Computed values

Task: estimate the result of a mean-field microkinetic model on optB88-vdW//rev-vdW-DF2 (worse than guessing on published processes) for three-step thermal Ir ALD (Ir(C2H4)2(acac) → O2 → H2) on Ir(211) (doses: 10 Pa for 2 s then 100 Pa for 10 s then 100 Pa for 10 s, with 5 s purges, acac: acetylacetonate) (remark: this model missed its lab check; every site acts as a step edge in the model; the model has no sink for the precursor's carbon, so any that stays limits growth; self-limited growth).
Answer: net areal density of Ir atoms added per cycle at 200 °C 2.2 atoms/nm² and net areal density of Ir atoms added per cycle at 300 °C 2.0 atoms/nm²